Calculated properties

Compound & Case & Theory & Remark & Result \\
\hline
Si0.5Ge0.5(100)-(2×1), with one F on each dimer atom & etch step (*Ge)2(*GeF)SiF + F(g) → (*Ge)2SiF2 + *GeF• (F• breaking the Si-Ge dimer bond, from the Si side), at a site where one Si atom starts bonded to F at 1.59, Ge at 2.38, Ge at 2.39, Ge at 2.46 Å, 1.22 nm² cell & r2SCAN+rVV10 & this method missed its lab check on barriers; no saddle was found; one random arrangement of the alloy; semilocal DFT tends to lower or remove radicals' barriers & activation energy from the initial state 0.00 eV \\
otherwise H-covered Si(001)-2×1 under +1.5% in-plane strain & reaction Cl* + H* → HCl(g) (recombinative desorption) at the two atoms of one dimer (Si-Cl and Si-H), 2.44 nm² cell & HSE06-D3(BJ)//r2SCAN+rVV10 with a CCSD(T) cluster correction & r2SCAN+rVV10 missed its lab check on barriers; a bare dimer is flat rather than buckled in some state; no saddle was found; on this stretched face a flat dimer may be lower & E_a 2.95 eV \\